Simulation summary

Q: What does HSE06 on r2SCAN geometries give for a Zn atom (bonded to 4 O at 1.93 to 2.10 Å) in amorphous In-Zn oxide (In:Zn = 1:2) (defect-free, quenched sample 6) (remark: such values missed their lab check; a learned potential made the glass; the sign means little, as η is near 1)?
A: The electric quadrupole interaction constant C_Q(⁶⁷Zn) is 17.2 MHz.

Task: estimate the HSE06 on r2SCAN geometries result for a Zn atom (bonded to 5 O; 3.92 Å from the defect) at an O vacancy with one H 2.7 Å away (charge -1; as H on metal; the missing O was bonded to 1 In and 3 Zn; the metals nearest to the vacant site are In at 1.4 Å, Zn at 2.2 Å, Zn at 2.4 Å, Zn at 3.0 Å and In at 3.2 Å) in am-InGaZnO₄ (remark: such values missed their lab check; a learned potential made the glass; metals trap two of the electrons, and in HSE06 such forms are almost never as stable as charge +1; includes a lasting rearrangement of the glass).
Answer: electric quadrupole interaction constant C_Q(⁶⁷Zn) 26.3 MHz

Q: What does LAK on r2SCAN geometries give for a Zn atom (with a share of the trapped electrons; neighbours O at 2.00, 2.08 and 2.24 Å; nearest metal Zn at 2.42 Å; 2.84 Å from the defect) at an O vacancy holding one H (charge -1; as H on metal; the missing O was bonded to 1 Ga and 2 Zn; nearest metals Ga at 1.7 Å, Zn at 2.0 Å, Zn at 2.3 Å, Zn at 2.8 Å and Ga at 3.6 Å) in gallium zinc oxide (amorphous, 1 Ga per 1 Zn) (remark: such values missed their lab check; a learned potential made the glass; it may ionize in a larger cell; metals trap two of the electrons)?
A: The electric quadrupole interaction constant C_Q(⁶⁷Zn) is -14.4 MHz and the EFG asymmetry parameter η is 0.32.

Task: estimate the LAK on r2SCAN geometries result for a Zn atom (bonded to 4 O; to 3 O without the defect; 3.68 Å from the defect) at interstitial H (charge -1; as H on metal; nearest metals Ga at 1.7 Å, Zn at 1.7 Å, Ga at 2.6 Å, Zn at 2.9 Å and Zn at 3.3 Å) in gallium zinc oxide (amorphous, 1 Ga per 2 Zn) (remark: such values missed their lab check; a learned potential made the glass; usually not the lowest form at this charge).
Answer: electric quadrupole interaction constant C_Q(⁶⁷Zn) 14.2 MHz

Q: What does r2SCAN give for a Zn atom (bonded to 5 O and 1 H; to 4 O without the defect; 2.13 Å from the defect) at an O vacancy with one H 4.0 Å away (charge -1; as H on metal; the missing O was bonded to 4 Zn; the metals nearest to the vacant site are In at 1.9 Å, Zn at 2.0 Å, Zn at 2.0 Å, Zn at 2.0 Å and In at 3.2 Å) in indium zinc oxide (amorphous, 1 In per 5 Zn) (remark: such values missed their lab check; a learned potential made the glass; it may ionize in a larger cell; metals trap two of the electrons, and in HSE06 such forms are almost never as stable as charge +1)?
A: The electric quadrupole interaction constant C_Q(⁶⁷Zn) is -17.3 MHz and the EFG asymmetry parameter η is 0.86.

Task: estimate the LAK on r2SCAN geometries result for a Zn atom (bonded to 4 O; 2.82 Å from the defect) at interstitial H (charge -1; as a hydroxyl; nearest metals Zn at 2.4 Å, Zn at 2.5 Å, Zn at 2.8 Å, Zn at 2.8 Å and Zn at 2.8 Å) in indium zinc oxide (amorphous, 1 In per 1 Zn) (remark: such values missed their lab check; a learned potential made the glass; it may ionize in a larger cell; metals trap two of the electrons, and in HSE06 such forms are almost never as stable as charge +1).
Answer: electric quadrupole interaction constant C_Q(⁶⁷Zn) 26.5 MHz

Q: What does r2SCAN give for a Zn atom (bonded to 4 O at 1.90 to 2.03 Å) in indium zinc oxide (amorphous, 1 In per 3 Zn) (defect-free quenched configuration #6) (remark: such values missed their lab check; a learned potential made the glass)?
A: The electric quadrupole interaction constant C_Q(⁶⁷Zn) is 26.1 MHz and the EFG asymmetry parameter η is 0.28.

Q: What does HSE06 on r2SCAN geometries give for a Zn atom (bonded to 4 O at 1.90 to 2.04 Å) in a-InGaZnO (In:Ga:Zn = 1:2:1) (defect-free quenched configuration #6) (remark: such values missed their lab check; a learned potential made the glass)?
A: The electric quadrupole interaction constant C_Q(⁶⁷Zn) is 25.0 MHz.

Task: estimate the HSE06 on r2SCAN geometries result for a Zn atom (bonded to 4 O at 1.87 to 2.07 Å) in a-InGaZnO (In:Ga:Zn = 2:1:1) (defect-free quenched configuration #8) (remark: such values missed their lab check; a learned potential made the glass).
Answer: electric quadrupole interaction constant C_Q(⁶⁷Zn) -31.7 MHz

Q: What does LAK on r2SCAN geometries give for a Zn atom (bonded to 4 O; 3.18 Å from the defect) at an O vacancy holding one H (charge +1; as H on metal; the missing O was bonded to 2 Ga and 1 Zn; nearest metals Ga at 2.1 Å, Zn at 2.4 Å, Ga at 2.5 Å, Ga at 2.6 Å and Zn at 3.2 Å) in gallium zinc oxide (amorphous, 2 Ga per 1 Zn) (remark: such values missed their lab check; a learned potential made the glass)?
A: The electric quadrupole interaction constant C_Q(⁶⁷Zn) is -15.5 MHz.

Q: What does r2SCAN give for a Zn atom (bonded to 4 O; 3.46 Å from the defect) at interstitial H (charge -1; as a hydroxyl; nearest metals Ga at 2.3 Å, Zn at 2.5 Å, In at 2.6 Å, In at 2.8 Å and Zn at 2.8 Å) in a-InGaZnO (In:Ga:Zn = 3:1:2) (remark: such values missed their lab check; a learned potential made the glass; it may ionize in a larger cell; metals trap two of the electrons, and in HSE06 such forms are almost never as stable as charge +1)?
A: The electric quadrupole interaction constant C_Q(⁶⁷Zn) is 12.4 MHz and the EFG asymmetry parameter η is 0.71.

Task: estimate the HSE06 on r2SCAN geometries result for a Zn atom (bonded to 4 O; 2.47 Å from the defect) at interstitial H (charge +1; as a hydroxyl; nearest metals Zn at 2.5 Å, Zn at 2.5 Å, Zn at 2.6 Å, Ga at 3.1 Å and In at 3.6 Å) in a-InGaZnO (In:Ga:Zn = 1:3:6) (remark: such values missed their lab check; a learned potential made the glass; includes a lasting rearrangement of the glass; the sign means little, as η is near 1).
Answer: electric quadrupole interaction constant C_Q(⁶⁷Zn) -26.5 MHz

Task: estimate the r2SCAN result for a Zn atom (bonded to 4 O at 1.90 to 2.05 Å) in amorphous In-Zn oxide (In:Zn = 2:1) (defect-free, quenched sample 5) (remark: such values missed their lab check; a learned potential made the glass).
Answer: electric quadrupole interaction constant C_Q(⁶⁷Zn) -12.8 MHz and EFG asymmetry parameter η 0.50

Task: estimate the r2SCAN result for a Zn atom (bonded to 5 O; to 4 O without the defect; 2.68 Å from the defect) at interstitial H (charge -1; as a hydroxyl; nearest metals In at 2.7 Å, Zn at 2.7 Å, Zn at 2.7 Å, Ga at 2.9 Å and Zn at 3.0 Å) in a-InGaZnO (In:Ga:Zn = 2:1:2) (remark: such values missed their lab check; a learned potential made the glass; metals trap two of the electrons, and in HSE06 such forms are almost never as stable as charge +1; includes a lasting rearrangement of the glass).
Answer: electric quadrupole interaction constant C_Q(⁶⁷Zn) 27.3 MHz and EFG asymmetry parameter η 0.12

Q: What does HSE06 on r2SCAN geometries give for a Zn atom (bonded to 4 O; 3.86 Å from the defect) at an O vacancy holding one H (charge +1; as H on metal; the missing O was bonded to 4 Zn; nearest metals Zn at 1.6 Å, Zn at 2.0 Å, Zn at 2.1 Å, Zn at 2.9 Å and Zn at 3.5 Å) in gallium zinc oxide (amorphous, 1 Ga per 5 Zn) (remark: such values missed their lab check; a learned potential made the glass)?
A: The electric quadrupole interaction constant C_Q(⁶⁷Zn) is 20.3 MHz.

Q: What does HSE06 on r2SCAN geometries give for a Zn atom (bonded to 4 O at 1.95 to 2.00 Å) in a-InGaZnO (In:Ga:Zn = 3:1:1) (defect-free quenched configuration #6) (remark: such values missed their lab check; a learned potential made the glass)?
A: The electric quadrupole interaction constant C_Q(⁶⁷Zn) is -16.1 MHz.

Task: estimate the r2SCAN result for a Zn atom (bonded to 5 O; to 4 O without the defect; 3.37 Å from the defect) at an O vacancy holding two H (charge 0; as two H on metals; the missing O was bonded to 3 In; nearest metals In at 1.8 Å, In at 2.3 Å, In at 2.4 Å, In at 3.1 Å and In at 3.3 Å) in indium zinc oxide (amorphous, 5 In per 1 Zn) (remark: such values missed their lab check; a learned potential made the glass).
Answer: electric quadrupole interaction constant C_Q(⁶⁷Zn) 28.2 MHz and EFG asymmetry parameter η 0.17

Task: estimate the r2SCAN result for a Zn atom (bonded to 4 O at 1.96 to 2.12 Å) in a-InGaZnO (In:Ga:Zn = 5:1:6) (defect-free quenched configuration #6) (remark: such values missed their lab check; a learned potential made the glass).
Answer: electric quadrupole interaction constant C_Q(⁶⁷Zn) 17.0 MHz and EFG asymmetry parameter η 0.21

Task: estimate the LAK on r2SCAN geometries result for a Zn atom (bonded to 4 O; 3.59 Å from the defect) at an O vacancy with one H 3.7 Å away (charge -1; as H on metal; the missing O was bonded to 4 In; the metals nearest to the vacant site are Ga at 1.7 Å, In at 1.7 Å, In at 1.8 Å, In at 3.2 Å and Zn at 3.6 Å) in a-InGaZnO (In:Ga:Zn = 4:1:1) (remark: such values missed their lab check; a learned potential made the glass; it may ionize in a larger cell; metals trap two of the electrons, and in HSE06 such forms are almost never as stable as charge +1).
Answer: electric quadrupole interaction constant C_Q(⁶⁷Zn) -36.4 MHz

Task: estimate the HSE06 on r2SCAN geometries result for a Zn atom (bonded to 4 O; 2.73 Å from the defect) at interstitial H (charge -1; as a hydroxyl; nearest metals Ga at 2.4 Å, Ga at 2.6 Å, Zn at 2.7 Å, Ga at 2.8 Å and In at 3.0 Å) in a-InGaZnO (In:Ga:Zn = 1:4:1) (remark: such values missed their lab check; a learned potential made the glass; it may ionize in a larger cell; metals trap two of the electrons, and in HSE06 such forms are almost never as stable as charge +1).
Answer: electric quadrupole interaction constant C_Q(⁶⁷Zn) 17.2 MHz

Task: estimate the r2SCAN result for a Zn atom (bonded to 4 O; 3.54 Å from the defect) at an O vacancy (charge 0; the missing O was bonded to 1 In and 2 Zn; nearest metals Zn at 1.9 Å, Zn at 2.0 Å, Ga at 2.7 Å, In at 2.7 Å and Zn at 3.5 Å) in a-InGaZnO (In:Ga:Zn = 1:1:2) (remark: such values missed their lab check; a learned potential made the glass).
Answer: electric quadrupole interaction constant C_Q(⁶⁷Zn) 41.8 MHz and EFG asymmetry parameter η 0.20